Computed values

* hexagonal NTa (P-6m2), Na in solid solution, chemical potentials bounded by the elemental phases or spontaneous vacancy formation, competing compounds not considered: optB86b-vdW on r2SCAN geometries (remark: the same calculation in r2SCAN missed its lab check; a structure wasn't relaxed in its final electronic state; this route is in doubt) activation energy for Ta-vacancy-mediated diffusion at equilibrium under Ta-rich conditions, referenced to the most stable site 5.82 eV, activation energy for Ta-vacancy-mediated diffusion at equilibrium under N-rich conditions, referenced to the most stable site 3.15 eV